{"formula": "hexagonal La2O3", "sg": "P-3m1", "case": "Y on La's site, charge +1, spin 1/2, about C1 symmetry, nucleus: Y with 7 O at 2.19 to 2.92 Å, part of the defect, 2.92 Å from the atom with the most spin", "xc": "DD-PBE0 on HSE06 geometries", "Voronoi spin population of the atom [electrons]": -0.004}
{"formula": "ZB GaAs", "case": "Sn_Ga–V_Ga complex, charge 0, spin 1, about Cs symmetry, nucleus: Ga with 4 As at 2.44 to 2.47 Å, 2.44 Å from the atom with the most spin", "xc": "PBEsol on HSE06 geometries", "remark": "probably depends on the cell's size", "Voronoi spin population of the atom [electrons]": 0.009}